First-principles data

compound, space group, system, functional, remark, result
4H-SiC, P63mc, "Ca on Si's site, 4H polytype, quasi-cubic (k) Si site, charge -2, no free-carrier scattering, 1e20 defects/cm³, 300 K, relaxation-time approximation", HSE06 (partly with r2SCAN force constants) + T-matrix and Boltzmann transport, "the same calculation in r2SCAN missed its lab check on dopants that give free carriers; the defect's scattering is probably a little low; from a small supercell, whose images affect the defect strongly", phonon frequency (below which 50% of the heat is carried) 2.6 THz; phonon mean free path (below which 50% of the heat is carried) 1600 nm
antiferrodistortive SrTiO3, -, "Al_Ti center, charge 0, spin 1/2, about C1 symmetry, nucleus: O with 1 Al at 1.92 Å, 1 Ti at 2.16 Å and 3 Sr at 2.75 to 2.81 Å, with the most spin", DFT-HSE06, this charge is never the stable one; some of the distortion may be the host's own, net p spin on the atom (in its PAW sphere) 0.585 electrons
Rh self-diffusion in bulk fcc Rh, -, -, DFT-PBEsol, the same calculation in r2SCAN missed its lab check, activation energy including any defect formation 4.07 eV
InAs, -, "W_In center, chemical potentials referenced to the elemental phases", rev-vdW-DF2 with HSE06 band edges, not checked against measurements, formation energy with Fermi level in mid gap 2.56 eV; most stable charge with Fermi level in mid gap 1 e
aqueous half-reaction [Cu(SO3)(H2O)3] + e⁻ ⇌ [Cu(SO3)(H2O)]⁻ + 2 H2O, -, "ligand, in any protonation state: sulfite", ωB97M-V/SMD//B3LYP-D4 with no outer waters and a literature proton hydration energy, this method missed its lab check; the method's mean absolute error on like measurements is 0.49 V, standard reduction potential vs SHE 0.32 V
gaseous MoO2Cl2(AsH3), -, -, PBE0-D3(BJ), -, dipole moment 3.02 D; HOMO energy -8.28 eV; calculated HOMO-LUMO gap 4.94 eV; zero-point energy 86.3 kJ/mol; standard entropy at 298 K 434 J/(mol K); harmonic wavenumber of the strongest infrared band 1026 cm-1
BF3 adsorbed on hydroxylated bixbyite Y2O3(111) with 3.1 × 10¹⁴ bridging OH per cm², -, "undissociated, 0.52 molecules/nm²", RPBE-D3//r2SCAN+rVV10, not checked against measurements, adsorption energy (negative if bound) -2.41 eV
(2×1) phase of Cl-covered Si(001), -, "reaction SiH2(g) + Cl* → SiH2Cl* (insertion in a surface bond) at a surface Ge atom next to Si, 2.36 nm² surface cell", ωB97M-V//r2SCAN+rVV10, not checked against measurements; a structure isn't fully relaxed, adsorption energy before reaction (negative if bound) -1.66 eV; reaction energy (from the separated reactants to the product) -3.05 eV
nitrided SiO2 on Si(001), -, "Si dangling bond (backed by three Si, a model of the Pb1 centre) near the interface, 0.6 Å into the Si from interface 2", DFT-HSE06, one site in one model; shallow levels aren't counted, stable charge with the Fermi level at the VBM of Si 0.00 e; stable charge with the Fermi level at the CBM of Si -1 e
gas-phase dissociation GeEt2Cl2 → GeEtCl2 + C2H5, -, -, r2SCAN-D4//ωB97X-D3(BJ), not checked against measurements, bond dissociation energy at 0 K 2.89 eV
gaseous Ru(CO)2(N2), -, name: dicarbonyl(dinitrogen)ruthenium, binary-encounter-Bethe (BEB) theory on Hartree-Fock orbitals with an ωB97M-V threshold, not checked against measurements; Hartree-Fock's electronic state may differ from DFT's, total electron-impact ionization cross section at 50 eV 12.6 Å²; total electron-impact ionization cross section at 70 eV 13.8 Å²; total electron-impact ionization cross section at 100 eV 13.9 Å²; total electron-impact ionization cross section at 200 eV 11.7 Å²; total electron-impact ionization cross section at 500 eV 7.25 Å²; total electron-impact ionization cross section at 1000 eV 4.49 Å²
the gas-phase dissociative ionization e⁻ + Mn(OH)(CO)3 → Mn(OH)(CO)2⁺ + CO + 2 e⁻, -, -, PBE0-D3(BJ)//ωB97X-D3(BJ), not checked against measurements, thermochemical threshold energy at 0 K 7.90 eV
isolated Mo adatom on Cu(111) whose top layer contains Au at a fraction of 1/4, -, -, RPBE, not checked against measurements; the added element's arrangement is assumed, barrier for exchange with a surface atom 0.806 eV
Si at the Σ3 (111)[1-10] symmetric tilt grain boundary in bcc Mo, -, "substituting for Mo, 2.91 solute atoms per nm²", DFT-r2SCAN, -, "shortest Si-Mo distance 2.41 Å; Bader charge of the Si solute -0.61 e; expansion normal to the boundary, relative to the clean one -0.13 Å"
gaseous BH2(SMe), -, name: (methanethiolato)borane, B2GP-PLYP-D3(BJ)//ωB97X-D3(BJ), not checked against measurements, vertical ionization energy 10.10 eV; adiabatic ionization energy 9.62 eV
amorphous SiOCN containing 11 atomic percent hydrogen (modeled as Si40O40N18C10H14), -, "reaction Si-O + H2 → Si-H + H-O of one molecule with one Si-O bond, one typical site, d(Si–O) = 1.63 Å, ∠Si–O–Si = 126°, attacked Si coordination 2 O + 1 N + 1 C, leaving O coordination 2 Si", transition-state theory on r2SCAN+rVV10, not checked against measurements; the glass is a bond-switching model; may be several orders of magnitude too high; the attacked bond doesn't fully break; no tunnelling or back reaction, "log10 of the rate constant in s⁻¹ (once the molecule is beside the bond, 25 °C) -38.0; log10 of the rate per bond in s⁻¹ (in equilibrium with the gas at 1 bar, 25 °C) -41.4"
HfZrO4, #7, "(V_Hf–V_O) defect complex, ferroelectric orthorhombic phase with alternating (001) planes of Hf and Zr, q = -1, S = 1/2, at the O site neighboring 2 Hf and 1 Zr at 2.11 Å on average, near-C1 symmetry", DFT-HSE06, this charge is never the stable one, net spin on all the Hf atoms -0.01 electrons; net spin on all the O atoms 1.03 electrons; net spin on all the Zr atoms -0.03 electrons
amorphous SiO2 surface with an OH density of 4.1 nm⁻², -, "bis(acetylacetonato)dicarbonylruthenium adsorbed, 1.45 nm² supercell", transition-state theory on optB88-vdW//r2SCAN+rVV10, not checked against measurements; one patch of a glass that a learned potential made; the slab has a lower form, Arrhenius activation energy of molecular desorption (250 °C) 1.46 eV; log10 of the rate constant of molecular desorption in s⁻¹ (150 °C) 3.1; log10 of the rate constant of molecular desorption in s⁻¹ (250 °C) 6.4; log10 of the rate constant of molecular desorption in s⁻¹ (350 °C) 8.7; log10 of the rate constant of molecular desorption in s⁻¹ (450 °C) 10.3
HfNi2Si2, I4/mmm, "(110) top surface, current along [1-10], single crystal with fully diffuse surfaces", r2SCAN + a Boltzmann size-effect model, not checked against measurements; its bulk resistivity comes from a calculation that missed its lab check, square-wire resistivity at 295 K (5 nm wide) 34.7 μΩ cm; square-wire resistivity at 295 K (10 nm wide) 25.7 μΩ cm; square-wire resistivity at 295 K (20 nm wide) 20.6 μΩ cm
reaction Mo((CH3)3CN)2(N(CH3)2)2* → Mo((CH3)3CN)(N(CH3)2)2* + (CH3)3CN* on Si-terminated hexagonal MoSi2(10-11), -, -, harmonic transition-state theory on r2SCAN+rVV10//rev-vdW-DF2, the same calculation in rev-vdW-DF2 missed its lab check on barriers; the saddle has no imaginary mode on a rigid slab, "log10 of the forward rate constant in s⁻¹ (200 °C) 8.4; log10 of the forward rate constant in s⁻¹ (300 °C) 9.1; log10 of the forward rate constant in s⁻¹ (400 °C) 9.6; log10 of the backward rate constant in s⁻¹ (300 °C, per site at unit coverages) -6.0; log10 of the reaction probability per collision from the gas (300 °C) 0.0"
Ti(C2H5)(CH3)Cl2 on the γ-TiAl(110) surface terminated by Al, -, -, rev-vdW-DF2, -, net Bader charge on the adsorbate -1.75 e; work function change on adsorption (one adsorbate per 1.37 nm²) -0.03 eV; highest harmonic wavenumber of the adsorbate 3011 cm-1
Si, -, "Ta_Si center, charge 0, spin 1/2, about D2d symmetry, nucleus: Ta with 4 Si at 2.51 Å, part of the defect and with the most spin", DD-PBE0 on HSE06 geometries, "transition-metal guests' couplings missed their lab check; the orbital term is left out, and may be large; the isotropic part lacks core polarization", axial ¹⁸¹Ta hyperfine coupling b (A∥ = a + 2b) -40.1 MHz
GaN(10-10) with all Ga on-top sites singly occupied by NH2 and all N on-top sites by H, -, "band of the N-H stretch of weakly hydrogen-bonded NH bonded to three Ga (6 modes per cell), cell area 1.0 nm²", r2SCAN+rVV10, -, mean length of the stretching bonds 1.027 Å; Cartesian force constant between the bond's two atoms (along the bond) 37.3 eV/Å²; hydrogen-bond length from H to N 2.27 Å
SiCl2SiCl3* fragmentation step giving SiCl3* + SiCl2* on a CoSi2(110) slab with an Co/Si mixed termination, -, -, optB88-vdW//rev-vdW-DF2, not checked against measurements, reaction energy (each species adsorbed separately) -0.30 eV